Computed values

crystal; space group; case; theory; remark; result; measured
IrO4Ru; P2_1/c, No. 14; -3% isotropic strain within the (001) plane; r2SCAN meta-GGA; -; "unit-cell edge length a 4.727 Å; lattice constant b 4.727 Å; unit-cell edge length c 5.011 Å; theoretical density 10.60 g/cm3; mean nearest-neighbor separation 1.959 Å; shortest O–X distance (X in the first shell) 1.954 Å"; -
Cu2SiP2Cl2; Fmm2; -; PET-OMat-S (machine-learned potential); without LO-TO splitting; highest-frequency Γ mode without LO–TO splitting 551 cm^-1; -
Ga3PAs2; Imm2; -; PW91; -; volume per atom 23 A^3/atom; -
YSc2InN4; P4/mmm; -; r2SCAN meta-GGA; -; calculated VBM–CBM gap 0.7 eV; -
MnNi6Pt; Pmm2, No. 25; -; DFT-LDA; -; "electronic density of states near the Fermi level (within about 0.2 eV) 1.539 states/eV per atom; spin polarization P close to the Fermi level -36.86 %; highest spin magnetic moment among all atomic sites 3.088 Bohr magnetons"; -
Al5CuNiPt2; P3m1, No. 156; under uniaxial strain of +1.5% in the [0001] direction; DFT (PBEsol); -; calculated VBM–CBM gap 0.0 eV; -
CSi4Sn; P3m1, No. 156; -; DFT-LDA; doubtful: it includes the strain energy of another functional's geometry; ΔH_f 0.5 eV atom⁻¹; -
C4Mo3Si2Ti3; P3m1, No. 156; -0.8% isotropic strain within the (0001) plane; DFT (PBEsol); -; volume per atom 12 A^3/atom; -
Na2S6TeV3; P-62m, No. 189; -; DFT (PBEsol); -; volume per atom 18 A^3/atom; -
BiLaO6Ti2; R32, No. 155; -; DFT (PBEsol); -; electronic density of states near the Fermi level (within about 0.2 eV) 0.404 states/eV per atom; -
CdFe2Sn3V10; Pmmm, No. 47; -; DFT (PBE); -; "unit-cell edge length a 4.941 Å; lattice constant b 4.948 Å; unit-cell edge length c 9.778 Å"; -
RuCoNiSi6; P3m1; -; PET-OMat-S (machine-learned potential); -; compression modulus 151 GPa; -
HfMoN2; P-3m1, No. 164; -1% isotropic strain within the (0001) plane; PET-OMat-S (machine-learned potential); -; volume per atom 11 A^3/atom; -
AsGa3O12P2; C2, No. 5; +1.6% isotropic strain within the (001) plane; DFT (PBEsol); -; "E(ε) − E(0) 0.847 meV atom⁻¹; mean in-plane stress σ_∥ (positive = tensile) 0.957 GPa"; -
CdFMgN; P3m1, No. 156; +1.5% isotropic strain within the (0001) plane; DFT (PBEsol); -; "unit-cell edge length a 3.562 Å; unit-cell edge length c 5.641 Å; theoretical density 4.547 g/cm3; mean nearest-neighbor separation 2.045 Å; shortest F–X distance (X in the first shell) 2.023 Å; largest F–ligand distance in the first coordination shell 2.023 Å"; -
ordered PbS0.5Se0.5; R-3m, No. 166; -; r2SCAN meta-GGA; -; ΔH_f -0.7 eV atom⁻¹; -
BiNaS2; R-3m, No. 166; +0.8% isotropic strain within the (0001) plane; DFT-LDA; -; volume per atom 23 A^3/atom; -
Ba2ZrTiO6; P4/mmm; +2% uniaxial strain along [110]; DFT (PBEsol); -; volume per atom 14 A^3/atom; -
L12 GeNi3; Pm-3m, No. 221; at 6 GPa; DFT (PBEsol); -; average electron speed at the Fermi level 1.655 10⁵ m/s; -
ordered Hf0.5Zr0.5O2; P-4m2, No. 115; sheared by +3.38% between the [110] and [001] axes; DFT (PBE); -; "mean nearest-neighbor separation 2.063 Å; shortest Hf–X distance (X in the first shell) 2.056 Å; largest Hf–ligand distance in the first coordination shell 2.077 Å"; -
AsCl4Cs; Cmmm, No. 65; -; HSE06@PBE; -; calculated VBM–CBM gap 2.9 eV; -
L12 MnZn3; -; ferromagnetic; r2SCAN meta-GGA; doubtful: it includes the strain energy of another functional's geometry; ΔH_f -0.1 eV atom⁻¹; -
CdSSeZn; Pm, No. 6; uniaxially strained by +2% along [010], zero transverse strain; DFT (PBEsol); -; reciprocal of the direction-averaged inverse hole effective mass 0.228 m0; -
Li2SnF6; P-31m; -; DFT (PBE); -; "unit-cell edge length a 5.045 Å; unit-cell edge length c 4.631 Å; theoretical density 4.011 g/cm3; mean nearest-neighbor separation 2.019 Å"; a = 4.95, c = 4.56 Å (α, Li2ZrF6 type, low-temperature phase)